compound & symmetry & functional & remark & result \\
\hline
lammerite-β (Cu3(AsO4)2) & P21/c & r²SCAN+U & - & largest site-resolved magnetic moment 0.74 Bohr magnetons; saturation magnetic polarisation J$_{s}$ 0.00 T; energy of the lowest non-ferromagnetic order relative to the ferromagnetic state -9 meV per magnetic atom \\
WSi$_{2}$O$_{6}$ & C2/c, No. 15 & r²SCAN+U & the magnetic order is undecided & largest site-resolved magnetic moment 0.91 Bohr magnetons; saturation magnetic polarisation J$_{s}$ 0.21 T; energy of the lowest non-ferromagnetic order relative to the ferromagnetic state 0.0 meV per magnetic atom \\
DyRe$_{2}$Fe$_{10}$ & Immm, No. 71 & r2SCAN & 4f moments left out & largest site-resolved magnetic moment 2.93 Bohr magnetons; saturation magnetic polarisation J$_{s}$ 1.60 T; abs(P(E$_{F}$)) 1 %; energy of the lowest non-ferromagnetic order relative to the ferromagnetic state 91 meV per magnetic atom \\
YHfNi & Cmcm, No. 63 & r2SCAN & - & largest site-resolved magnetic moment 0.23 Bohr magnetons; saturation magnetic polarisation J$_{s}$ 0.00 T; abs(P(E$_{F}$)) 0.00 %; energy of the lowest non-ferromagnetic order relative to the ferromagnetic state -4 meV per magnetic atom \\
MgCo$_{3}$O$_{6}$ & C2/m, No. 12 & r2SCAN & the magnetic order is undecided & largest site-resolved magnetic moment 0.25 Bohr magnetons; saturation magnetic polarisation J$_{s}$ 0.00 T; abs(P(E$_{F}$)) 0.00 %; energy of the lowest non-ferromagnetic order relative to the ferromagnetic state -2 meV per magnetic atom \\
FeCo$_{3}$ & P$\bar{6}$m2, No. 187 & r2SCAN & - & largest site-resolved magnetic moment 2.82 Bohr magnetons; saturation magnetic polarisation J$_{s}$ 2.13 T; abs(P(E$_{F}$)) 70 %; energy of the lowest non-ferromagnetic order relative to the ferromagnetic state 117.7 meV per magnetic atom \\
Ba$_{10}$GdY$_{4}$Cu$_{15}$O$_{35}$ & Pmmm, No. 47 & r2SCAN & - & largest site-resolved magnetic moment 6.88 Bohr magnetons; saturation magnetic polarisation J$_{s}$ 0.00 T; abs(P(E$_{F}$)) 0.00 %; energy of the lowest non-ferromagnetic order relative to the ferromagnetic state -246 meV per magnetic atom \\
MgMo2O4 & Fd-3m & r²SCAN+U+rVV10 & - & largest site-resolved magnetic moment 1.74 Bohr magnetons; saturation magnetic polarisation J$_{s}$ 0.00 T; energy of the lowest non-ferromagnetic order relative to the ferromagnetic state -229 meV per magnetic atom \\